Relaxed structures from a DFT study of C on Al's site next to La on Al's site in Al2O3 (R-3c)

They can include metastable forms, forms that only their symmetry keeps from distorting, and reference structures, such as a clean host or a free molecule. Many lattices were held, and may come from another functional. Learned potentials proposed many of the starting structures, and made any amorphous part.

A supercell with the defect (30 Al, 1 C, 1 La and 48 O atoms, charge -1), relaxed in r2SCAN:
80
Lattice="4.7596 8.2438 0 9.5191 0 0 4.7596 -2.7479 -8.6642" pbc="T T T"
Al 14.447 -0.044 -8.515
Al 9.547 0.077 -8.402
Al 16.629 4.144 -8.411
La 11.887 3.965 -7.787
O 10.025 1.621 -7.67
O 8.092 -2.339 -7.569
O 5.726 -1.415 -7.595
O 12.833 -0.075 -7.608
O 7.885 -0.047 -7.603
O 15.157 1.407 -7.637
O 13.066 2.124 -7.61
O 7.888 2.768 -7.588
O 14.921 3.959 -7.599
O 9.787 4.077 -7.575
O 17.301 5.687 -7.564
O 10.507 -1.274 -7.547
C 12.335 1.089 -7.126
Al 7.186 1.369 -6.739
Al 14.369 5.546 -6.703
Al 9.406 5.568 -6.697
Al 7.191 -1.318 -6.263
Al 9.496 2.71 -6.264
Al 11.847 -1.289 -6.18
Al 14.354 2.632 -6.209
O 13.49 4.179 -5.555
O 11.004 5.482 -5.509
O 4.021 -1.467 -5.413
O 8.809 -1.492 -5.352
O 6.433 0.099 -5.398
O 8.588 1.363 -5.397
O 6.437 2.621 -5.393
O 11.107 2.765 -5.411
O 8.751 4.256 -5.361
O 15.721 5.474 -5.41
O 13.509 1.361 -5.276
O 11.133 -0.029 -5.204
Al 7.127 4.111 -4.551
Al 11.887 4.124 -4.557
Al 4.79 -0.023 -4.506
Al 9.518 0.001 -4.511
Al 11.895 1.369 -4.318
Al 7.148 1.363 -4.088
Al 9.48 5.477 -4.074
Al 14.296 5.525 -4.052
O 10.235 1.278 -3.271
O 12.616 2.849 -3.301
O 5.653 4.083 -3.299
O 12.631 5.373 -3.295
O 10.285 6.947 -3.285
O 3.339 -0.024 -3.211
O 8.057 0.003 -3.233
O 5.549 1.235 -3.192
O 7.855 2.852 -3.245
O 10.439 4.146 -3.245
O 7.837 5.379 -3.237
O 14.98 6.955 -3.156
Al 9.521 2.733 -2.466
Al 4.737 2.716 -2.434
Al 11.915 6.858 -2.42
Al 7.141 6.876 -2.302
Al 11.911 4.088 -1.985
Al 4.746 -0.029 -1.921
Al 9.553 0.002 -1.912
Al 7.134 4.12 -1.93
O 4.007 3.989 -1.172
O 8.851 3.959 -1.155
O 1.673 -0.055 -1.111
O 6.385 -0.134 -1.06
O 4.087 1.499 -1.099
O 8.797 1.468 -1.073
O 11.024 2.714 -1.136
O 6.254 2.763 -1.052
O 6.333 5.546 -1.139
O 11.217 5.587 -1.145
O 8.687 6.774 -1.128
O 13.308 6.888 -1.105
Al 7.124 1.349 -0.27
Al 2.462 1.374 -0.283
Al 9.634 5.407 -0.34
Al 4.639 5.478 -0.292

A supercell with the defect (30 Al, 1 C, 1 La and 48 O atoms, charge -1), relaxed in HSE06:
80
Lattice="4.7596 8.2438 0 9.5191 0 0 4.7596 -2.7479 -8.6642" pbc="T T T"
Al 14.451 -0.043 -8.516
Al 9.547 0.079 -8.399
Al 16.628 4.145 -8.41
La 11.887 3.964 -7.791
O 10.02 1.625 -7.672
O 8.089 -2.342 -7.568
O 5.725 -1.414 -7.595
O 12.84 -0.068 -7.607
O 7.884 -0.048 -7.603
O 15.155 1.411 -7.636
O 13.055 2.117 -7.609
O 7.887 2.771 -7.589
O 14.918 3.958 -7.599
O 9.79 4.078 -7.573
O 17.299 5.69 -7.563
O 10.508 -1.273 -7.546
C 12.342 1.081 -7.137
Al 7.187 1.37 -6.742
Al 14.367 5.544 -6.703
Al 9.406 5.57 -6.697
Al 7.191 -1.318 -6.262
Al 9.497 2.712 -6.265
Al 11.844 -1.291 -6.175
Al 14.354 2.63 -6.205
O 13.486 4.177 -5.562
O 11.004 5.483 -5.512
O 4.019 -1.468 -5.413
O 8.81 -1.493 -5.351
O 6.434 0.1 -5.398
O 8.588 1.364 -5.398
O 6.437 2.622 -5.393
O 11.109 2.766 -5.416
O 8.751 4.257 -5.359
O 15.718 5.473 -5.409
O 13.511 1.36 -5.273
O 11.133 -0.03 -5.201
Al 7.127 4.11 -4.551
Al 11.886 4.124 -4.561
Al 4.79 -0.022 -4.506
Al 9.517 0.002 -4.51
Al 11.897 1.371 -4.324
Al 7.148 1.362 -4.088
Al 9.479 5.476 -4.072
Al 14.297 5.527 -4.048
O 10.234 1.278 -3.27
O 12.615 2.849 -3.302
O 5.652 4.083 -3.299
O 12.631 5.372 -3.296
O 10.285 6.945 -3.285
O 3.341 -0.026 -3.209
O 8.057 0.003 -3.233
O 5.551 1.234 -3.189
O 7.853 2.853 -3.244
O 10.439 4.146 -3.246
O 7.836 5.379 -3.236
O 14.98 6.955 -3.154
Al 9.521 2.733 -2.47
Al 4.736 2.715 -2.436
Al 11.915 6.858 -2.421
Al 7.141 6.876 -2.302
Al 11.911 4.087 -1.986
Al 4.745 -0.031 -1.92
Al 9.554 0.003 -1.91
Al 7.133 4.121 -1.929
O 4.006 3.988 -1.174
O 8.853 3.96 -1.158
O 1.673 -0.057 -1.108
O 6.384 -0.136 -1.058
O 4.088 1.498 -1.099
O 8.796 1.468 -1.072
O 11.025 2.713 -1.136
O 6.335 5.548 -1.136
O 11.218 5.586 -1.147
O 8.685 6.773 -1.124
O 13.307 6.889 -1.105
O 6.255 2.763 -1.049
Al 7.122 1.346 -0.274
Al 2.464 1.374 -0.284
Al 9.637 5.405 -0.342
Al 4.636 5.478 -0.292

A supercell with the defect (30 Al, 1 C, 1 La and 48 O atoms, charge -1), relaxed in PBEsol:
80
Lattice="4.7596 8.2438 0 9.5191 0 0 4.7596 -2.7479 -8.6642" pbc="T T T"
Al 14.436 -0.04 -8.512
Al 9.547 0.077 -8.403
Al 16.632 4.141 -8.408
La 11.889 3.967 -7.789
O 10.052 1.621 -7.669
O 8.092 -2.341 -7.578
O 5.725 -1.412 -7.594
O 10.504 -1.275 -7.551
O 12.817 -0.082 -7.599
O 7.882 -0.047 -7.606
O 15.146 1.417 -7.634
O 13.042 2.119 -7.606
O 7.901 2.763 -7.586
O 14.917 3.957 -7.599
O 9.791 4.08 -7.59
O 17.299 5.686 -7.562
C 12.326 1.087 -7.091
Al 7.184 1.368 -6.736
Al 14.371 5.545 -6.708
Al 9.41 5.569 -6.701
Al 7.191 -1.319 -6.264
Al 9.499 2.71 -6.267
Al 11.851 -1.285 -6.185
Al 14.353 2.638 -6.214
O 13.491 4.184 -5.557
O 11.004 5.482 -5.513
O 4.023 -1.468 -5.412
O 8.808 -1.496 -5.355
O 6.434 0.101 -5.399
O 8.591 1.361 -5.397
O 6.44 2.621 -5.395
O 11.113 2.765 -5.42
O 8.758 4.255 -5.367
O 15.724 5.474 -5.412
O 13.509 1.361 -5.282
O 11.132 -0.037 -5.196
Al 7.131 4.113 -4.556
Al 11.888 4.126 -4.561
Al 4.791 -0.023 -4.507
Al 9.514 -0.003 -4.51
Al 11.894 1.369 -4.322
Al 7.15 1.365 -4.086
Al 9.482 5.478 -4.075
Al 14.296 5.521 -4.055
O 10.239 1.276 -3.27
O 12.616 2.848 -3.303
O 5.656 4.082 -3.3
O 12.629 5.373 -3.294
O 10.284 6.947 -3.283
O 3.337 -0.019 -3.213
O 8.058 0.005 -3.231
O 5.55 1.232 -3.191
O 7.855 2.856 -3.246
O 10.44 4.148 -3.244
O 7.837 5.381 -3.238
O 14.975 6.952 -3.152
Al 9.523 2.732 -2.469
Al 4.739 2.715 -2.438
Al 11.914 6.86 -2.42
Al 7.139 6.878 -2.305
Al 11.911 4.089 -1.982
Al 4.743 -0.029 -1.917
Al 9.553 0.002 -1.907
Al 7.135 4.122 -1.928
O 4.011 3.988 -1.17
O 8.848 3.958 -1.153
O 1.673 -0.06 -1.104
O 6.384 -0.137 -1.059
O 4.087 1.502 -1.099
O 8.795 1.471 -1.073
O 11.02 2.716 -1.136
O 6.251 2.762 -1.057
O 6.338 5.553 -1.135
O 11.22 5.589 -1.141
O 8.679 6.776 -1.123
O 13.306 6.89 -1.105
Al 7.121 1.35 -0.273
Al 2.458 1.375 -0.286
Al 9.629 5.409 -0.341
Al 4.648 5.48 -0.296

A supercell with the defect (30 Al, 1 C, 1 La and 48 O atoms, charge -1), relaxed in RPBE:
80
Lattice="4.7596 8.2438 0 9.5191 0 0 4.7596 -2.7479 -8.6642" pbc="T T T"
Al 14.435 -0.041 -8.511
Al 9.549 0.077 -8.402
Al 16.633 4.141 -8.408
La 11.888 3.97 -7.785
O 10.059 1.617 -7.666
O 8.097 -2.342 -7.581
O 5.722 -1.413 -7.594
O 12.817 -0.085 -7.596
O 7.885 -0.043 -7.606
O 15.148 1.413 -7.633
O 13.04 2.123 -7.61
O 7.899 2.761 -7.587
O 14.921 3.961 -7.599
O 9.789 4.085 -7.593
O 17.299 5.681 -7.562
O 10.501 -1.274 -7.55
C 12.32 1.088 -7.089
Al 7.184 1.368 -6.736
Al 14.374 5.545 -6.708
Al 9.409 5.571 -6.699
Al 7.191 -1.319 -6.264
Al 9.499 2.71 -6.266
Al 11.851 -1.285 -6.185
Al 14.353 2.638 -6.214
O 13.493 4.181 -5.551
O 11.007 5.484 -5.511
O 4.021 -1.464 -5.411
O 8.806 -1.492 -5.355
O 6.431 0.098 -5.399
O 8.595 1.361 -5.397
O 6.438 2.625 -5.396
O 11.111 2.764 -5.419
O 8.756 4.251 -5.367
O 15.729 5.475 -5.412
O 13.51 1.362 -5.282
O 11.129 -0.033 -5.204
Al 7.131 4.113 -4.555
Al 11.888 4.124 -4.56
Al 4.791 -0.023 -4.507
Al 9.515 -0.002 -4.511
Al 11.894 1.368 -4.321
Al 7.15 1.365 -4.086
Al 9.482 5.478 -4.075
Al 14.296 5.52 -4.056
O 10.243 1.279 -3.27
O 12.617 2.843 -3.302
O 5.651 4.082 -3.3
O 12.631 5.376 -3.294
O 10.285 6.944 -3.283
O 3.331 -0.018 -3.213
O 8.054 0.005 -3.231
O 5.552 1.236 -3.192
O 7.857 2.852 -3.246
O 10.436 4.147 -3.245
O 7.838 5.385 -3.239
O 14.979 6.949 -3.154
Al 9.523 2.732 -2.469
Al 4.739 2.715 -2.437
Al 11.915 6.86 -2.42
Al 7.139 6.878 -2.304
Al 11.911 4.089 -1.982
Al 4.742 -0.029 -1.918
Al 9.553 0.002 -1.908
Al 7.135 4.123 -1.928
O 4.01 3.992 -1.169
O 8.846 3.961 -1.155
O 1.672 -0.057 -1.104
O 6.381 -0.134 -1.059
O 4.086 1.499 -1.1
O 8.793 1.466 -1.073
O 11.023 2.716 -1.136
O 6.256 2.763 -1.055
O 6.336 5.55 -1.135
O 11.218 5.585 -1.141
O 8.681 6.777 -1.123
O 13.31 6.889 -1.106
Al 7.121 1.349 -0.273
Al 2.458 1.376 -0.287
Al 9.629 5.41 -0.341
Al 4.65 5.479 -0.295
